Crystal	Symmetry	System	Functional	Result
InLiTe2	I-42d, tetragonal	(110) slab, atoms: as cut, against: water	HSE06, as a correction to r2SCAN+rVV10	ionisation energy by HSE06 5.42 eV; electron affinity by HSE06 2.95 eV
MoV4Ni2O15	C2/m, monoclinic	(001) slab	HSE06, as a correction to r2SCAN+rVV10	ionisation energy by HSE06 9.75 eV